Relaxed structures from a DFT study of interstitial C next to interstitial C in C (Fd-3m)

They can include metastable forms, forms that only their symmetry keeps from distorting, and reference structures, such as a clean host or a free molecule. Many lattices were held, and may come from another functional. Learned potentials proposed many of the starting structures, and made any amorphous part.

A supercell with the defect (98 C atoms), relaxed in r2SCAN:
98
Lattice="-7.1196 3.5598 3.5598 -7.1196 -5.3397 1.7799 0 1.7799 8.8994" pbc="T T T"
C -3.991 -2.26 1.282
C -2.21 -0.423 1.317
C -5.082 0.296 2.093
C -4.865 -3.115 2.202
C -3.129 -1.378 2.156
C -1.212 0.568 2.206
C -3.4 1.427 2.285
C -4.141 -0.552 2.937
C -7.476 -3.998 3.039
C -5.75 -2.227 3.064
C -7.526 -0.392 3.089
C -5.762 1.317 3.114
C -3.325 0.544 3.214
C -6.599 -3.096 3.907
C -8.376 -1.225 3.926
C -4.899 -1.335 3.981
C -6.653 0.469 4.008
C -8.437 2.235 4.013
C -4.83 2.231 4.033
C -9.85 -2.762 4.204
C -2.78 0.776 4.443
C -7.536 -2.217 4.695
C -8.613 -3.255 4.851
C -3.999 -2.2 4.897
C -9.304 -0.417 4.907
C -5.782 -0.445 4.885
C -7.55 1.353 4.905
C -5.759 3.125 4.9
C -11.037 -2.113 4.975
C -2.164 -0.431 5.029
C -3.994 1.413 5.07
C -6.711 -1.377 5.765
C -13.747 -1.339 5.754
C -3.118 -1.321 5.803
C -4.903 0.447 5.815
C -8.448 0.468 5.793
C -6.674 2.244 5.79
C -10.207 -1.278 5.873
C -1.269 0.385 5.941
C -3.181 2.302 5.966
C -8.819 -3.479 6.193
C -5.806 -2.243 6.669
C -7.583 -0.464 6.666
C -4.011 -0.455 6.684
C -11.109 -0.406 6.712
C -5.808 1.337 6.685
C -9.36 1.365 6.673
C -7.564 3.166 6.674
C -7.58 -4.067 6.806
C -9.404 -2.229 6.827
C -2.223 1.335 6.77
C -6.68 -3.126 7.599
C -12.017 -1.314 7.593
C -8.461 -1.341 7.602
C -4.911 -1.349 7.554
C -6.699 0.436 7.553
C -3.128 0.42 7.583
C -10.237 0.475 7.585
C -4.937 2.226 7.59
C -8.483 2.273 7.561
C -6.702 4.024 7.583
C -5.799 -0.468 8.429
C -7.602 1.343 8.425
C -4.026 1.29 8.428
C -11.166 -2.181 8.547
C -7.561 -2.231 8.48
C -12.91 -0.418 8.453
C -9.354 -0.43 8.473
C -5.827 3.115 8.453
C -6.671 -1.345 9.339
C -4.924 0.402 9.306
C -12.023 0.454 9.348
C -8.472 0.455 9.336
C -6.727 2.205 9.319
C -3.148 2.162 9.288
C -8.45 -3.113 9.389
C -10.253 -1.309 9.385
C -4.19 2.913 10.106
C -5.748 -2.23 10.215
C -7.58 -0.459 10.213
C -9.346 1.349 10.232
C -5.895 1.25 10.15
C -9.363 -2.218 10.255
C -11.127 -0.437 10.255
C -7.532 3.088 10.3
C -12.046 -1.354 11.119
C -8.449 -1.325 11.105
C -6.706 0.417 11.089
C -10.234 0.47 11.109
C -8.441 2.232 11.137
C -6.644 3.994 11.158
C -12.877 -0.46 12.042
C -9.272 -0.316 11.954
C -11.11 1.333 12
C -9.333 3.11 12.024
C -7.535 4.893 12.026
C -11.967 0.448 12.91
C -10.222 2.211 12.89

A supercell with the defect (98 C atoms), relaxed in HSE06:
98
Lattice="-7.1196 3.5598 3.5598 -7.1196 -5.3397 1.7799 0 1.7799 8.8994" pbc="T T T"
C -3.991 -2.259 1.282
C -2.21 -0.417 1.321
C -5.082 0.297 2.094
C -4.864 -3.114 2.202
C -3.128 -1.376 2.157
C -1.211 0.575 2.209
C -3.402 1.425 2.285
C -4.143 -0.553 2.936
C -7.475 -3.995 3.038
C -5.75 -2.227 3.064
C -7.526 -0.393 3.09
C -5.762 1.316 3.114
C -3.33 0.546 3.216
C -6.599 -3.097 3.906
C -8.378 -1.228 3.927
C -4.901 -1.336 3.981
C -6.654 0.468 4.009
C -8.438 2.237 4.015
C -4.829 2.23 4.032
C -9.852 -2.761 4.205
C -2.78 0.776 4.446
C -7.537 -2.221 4.694
C -8.614 -3.267 4.844
C -3.999 -2.2 4.898
C -9.305 -0.419 4.907
C -5.784 -0.446 4.885
C -7.55 1.353 4.905
C -5.759 3.125 4.9
C -11.037 -2.114 4.976
C -2.163 -0.432 5.03
C -3.995 1.413 5.07
C -6.712 -1.378 5.764
C -13.746 -1.339 5.753
C -3.118 -1.322 5.803
C -4.904 0.447 5.816
C -8.448 0.468 5.794
C -6.674 2.245 5.79
C -10.207 -1.278 5.873
C -1.271 0.386 5.941
C -3.179 2.3 5.965
C -8.821 -3.482 6.194
C -5.806 -2.243 6.669
C -7.584 -0.465 6.666
C -4.012 -0.455 6.685
C -11.109 -0.406 6.712
C -5.808 1.337 6.685
C -9.36 1.365 6.673
C -7.563 3.166 6.674
C -7.58 -4.068 6.806
C -9.405 -2.23 6.825
C -2.223 1.335 6.767
C -6.68 -3.126 7.599
C -12.016 -1.315 7.593
C -8.461 -1.341 7.602
C -4.911 -1.349 7.554
C -6.699 0.436 7.553
C -3.128 0.42 7.583
C -10.237 0.475 7.585
C -4.936 2.226 7.59
C -8.482 2.273 7.561
C -6.702 4.024 7.583
C -5.799 -0.467 8.429
C -7.602 1.343 8.425
C -4.026 1.291 8.428
C -11.166 -2.18 8.547
C -7.562 -2.23 8.48
C -12.91 -0.419 8.453
C -9.355 -0.431 8.473
C -5.827 3.116 8.453
C -6.671 -1.344 9.339
C -4.923 0.402 9.306
C -12.022 0.453 9.348
C -8.471 0.455 9.337
C -6.727 2.206 9.319
C -3.148 2.163 9.288
C -8.45 -3.113 9.389
C -10.252 -1.309 9.384
C -5.895 1.25 10.15
C -4.193 2.911 10.104
C -5.748 -2.229 10.215
C -7.58 -0.458 10.212
C -9.346 1.349 10.232
C -9.363 -2.218 10.255
C -11.128 -0.436 10.255
C -7.531 3.087 10.301
C -12.047 -1.354 11.118
C -8.448 -1.325 11.106
C -6.706 0.418 11.09
C -10.234 0.47 11.108
C -8.441 2.232 11.137
C -6.645 3.994 11.158
C -12.878 -0.46 12.042
C -9.271 -0.316 11.954
C -11.111 1.333 12
C -9.333 3.111 12.026
C -7.536 4.893 12.027
C -11.967 0.448 12.91
C -10.221 2.211 12.89

A supercell with the defect (98 C atoms), relaxed in PBEsol:
98
Lattice="-7.1196 3.5598 3.5598 -7.1196 -5.3397 1.7799 0 1.7799 8.8994" pbc="T T T"
C -3.991 -2.259 1.281
C -2.21 -0.42 1.32
C -5.084 0.298 2.095
C -4.865 -3.115 2.202
C -3.128 -1.377 2.156
C -1.22 0.569 2.208
C -3.403 1.431 2.282
C -4.144 -0.556 2.937
C -7.478 -3.997 3.039
C -5.751 -2.227 3.064
C -7.524 -0.391 3.089
C -5.759 1.317 3.115
C -3.323 0.541 3.216
C -6.6 -3.098 3.908
C -8.376 -1.224 3.928
C -4.901 -1.336 3.983
C -6.652 0.47 4.01
C -8.438 2.236 4.013
C -4.829 2.229 4.03
C -9.848 -2.756 4.205
C -2.777 0.776 4.448
C -7.534 -2.216 4.698
C -8.611 -3.259 4.847
C -4 -2.2 4.899
C -9.304 -0.419 4.907
C -5.783 -0.446 4.887
C -7.55 1.353 4.905
C -5.759 3.124 4.9
C -11.039 -2.115 4.975
C -2.162 -0.435 5.031
C -3.997 1.412 5.069
C -6.712 -1.377 5.765
C -13.747 -1.34 5.754
C -3.119 -1.322 5.804
C -4.905 0.446 5.815
C -8.448 0.468 5.794
C -6.675 2.245 5.79
C -10.206 -1.278 5.874
C -1.269 0.387 5.943
C -3.18 2.301 5.966
C -8.818 -3.479 6.197
C -5.806 -2.242 6.67
C -7.584 -0.464 6.666
C -4.012 -0.455 6.685
C -11.11 -0.406 6.712
C -5.809 1.338 6.686
C -9.36 1.365 6.673
C -7.567 3.166 6.674
C -7.577 -4.066 6.807
C -9.404 -2.227 6.827
C -2.223 1.335 6.768
C -6.679 -3.125 7.599
C -12.017 -1.315 7.592
C -8.46 -1.34 7.602
C -4.911 -1.349 7.554
C -6.7 0.436 7.553
C -3.128 0.42 7.582
C -10.237 0.476 7.585
C -4.938 2.226 7.59
C -8.484 2.273 7.562
C -6.704 4.026 7.582
C -5.8 -0.467 8.429
C -7.603 1.343 8.424
C -4.027 1.29 8.428
C -11.168 -2.179 8.548
C -7.562 -2.23 8.48
C -12.912 -0.419 8.453
C -9.355 -0.43 8.473
C -5.829 3.116 8.452
C -6.671 -1.344 9.34
C -4.924 0.402 9.306
C -12.023 0.454 9.348
C -8.472 0.455 9.337
C -6.728 2.206 9.319
C -3.147 2.163 9.288
C -8.45 -3.112 9.389
C -10.252 -1.308 9.385
C -5.896 1.249 10.148
C -4.196 2.914 10.1
C -5.748 -2.229 10.215
C -7.58 -0.459 10.213
C -9.345 1.35 10.232
C -9.363 -2.218 10.255
C -11.128 -0.436 10.254
C -7.529 3.087 10.302
C -12.048 -1.352 11.116
C -8.449 -1.325 11.106
C -6.707 0.417 11.091
C -10.235 0.471 11.108
C -8.441 2.232 11.137
C -6.643 3.995 11.159
C -12.877 -0.459 12.042
C -9.269 -0.314 11.951
C -11.111 1.333 12
C -9.333 3.11 12.025
C -7.536 4.893 12.026
C -11.967 0.448 12.91
C -10.221 2.21 12.889

A supercell with the defect (98 C atoms), relaxed in RPBE:
98
Lattice="-7.1196 3.5598 3.5598 -7.1196 -5.3397 1.7799 0 1.7799 8.8994" pbc="T T T"
C -3.991 -2.259 1.282
C -2.21 -0.42 1.32
C -5.084 0.298 2.095
C -4.865 -3.115 2.202
C -3.128 -1.378 2.156
C -1.219 0.569 2.208
C -3.402 1.43 2.282
C -4.144 -0.556 2.938
C -7.479 -3.997 3.039
C -5.751 -2.227 3.064
C -7.524 -0.391 3.09
C -5.759 1.317 3.115
C -3.322 0.541 3.216
C -6.6 -3.098 3.908
C -8.376 -1.224 3.929
C -4.901 -1.336 3.983
C -6.652 0.47 4.01
C -8.438 2.236 4.014
C -4.829 2.229 4.03
C -9.849 -2.755 4.205
C -2.778 0.775 4.448
C -7.534 -2.216 4.699
C -8.612 -3.26 4.847
C -4 -2.2 4.898
C -9.305 -0.418 4.907
C -5.783 -0.446 4.887
C -7.55 1.353 4.905
C -5.759 3.124 4.9
C -11.039 -2.114 4.975
C -2.162 -0.435 5.031
C -3.997 1.412 5.069
C -6.712 -1.377 5.765
C -13.747 -1.34 5.754
C -3.119 -1.322 5.803
C -4.905 0.446 5.815
C -8.448 0.468 5.794
C -6.675 2.245 5.79
C -10.206 -1.278 5.873
C -1.269 0.386 5.943
C -3.18 2.301 5.966
C -8.818 -3.479 6.197
C -5.806 -2.243 6.669
C -7.584 -0.465 6.666
C -4.012 -0.456 6.684
C -11.11 -0.406 6.712
C -5.809 1.338 6.685
C -9.36 1.364 6.673
C -7.567 3.166 6.674
C -7.576 -4.066 6.806
C -9.404 -2.227 6.826
C -2.223 1.335 6.768
C -6.678 -3.125 7.599
C -12.018 -1.315 7.592
C -8.46 -1.34 7.602
C -4.911 -1.349 7.554
C -6.7 0.436 7.553
C -3.128 0.42 7.582
C -10.237 0.476 7.585
C -4.938 2.226 7.59
C -8.484 2.273 7.561
C -6.703 4.026 7.582
C -5.8 -0.467 8.428
C -7.603 1.343 8.424
C -4.027 1.29 8.428
C -11.168 -2.179 8.548
C -7.562 -2.23 8.48
C -12.911 -0.419 8.453
C -9.355 -0.43 8.473
C -5.829 3.116 8.451
C -6.671 -1.344 9.34
C -4.923 0.402 9.306
C -12.023 0.454 9.348
C -8.472 0.455 9.337
C -6.727 2.206 9.318
C -3.147 2.163 9.287
C -8.45 -3.112 9.389
C -10.252 -1.308 9.385
C -5.896 1.249 10.148
C -4.195 2.914 10.1
C -5.748 -2.229 10.215
C -7.58 -0.459 10.213
C -9.346 1.35 10.232
C -9.363 -2.218 10.255
C -11.128 -0.436 10.254
C -7.529 3.087 10.302
C -12.048 -1.352 11.116
C -8.45 -1.325 11.106
C -6.707 0.417 11.09
C -10.235 0.471 11.108
C -8.441 2.232 11.137
C -6.643 3.995 11.159
C -12.877 -0.459 12.042
C -9.27 -0.314 11.951
C -11.111 1.333 12
C -9.333 3.111 12.025
C -7.536 4.893 12.026
C -11.967 0.448 12.91
C -10.221 2.21 12.889
